DFT results

low-density amorphous InGaZnO4 (5.53 g/cm³), O atom (bonded to 1 In, 1 Ga and 2 Zn; 2.80 Å from the defect) at an O vacancy holding one H (charge +1; as H on metal; the missing O was bonded to 1 Ga and 3 Zn; nearest metals Ga at 1.9 Å, Zn at 2.1 Å, Zn at 2.7 Å, Zn at 3.3 Å and Zn at 3.4 Å) by HSE06 on r2SCAN geometries (remark: such values missed their lab check; a learned potential made the glass) -> quadrupole coupling C_Q of ¹⁷O 1.60 MHz